Calculated properties

RPBE//r2SCAN+rVV10 gives the reaction O-Al(iBu)2* → O-AlH(iBu)* + Me2C=CH2 (β-hydride elimination; following O-H* + Al(iBu)3 → O-Al(iBu)2* + isobutane; the grafted Al is bonded to one O and one OH of the surface) on α-cristobalite SiO2(101) with 4.9 single silanols per nm² (1.63 nm² cell) (remark: not checked against measurements; a higher saddle may lie on the way) an activation barrier of 1.62 eV and a reverse barrier (from the adsorbed products) of 0.59 eV.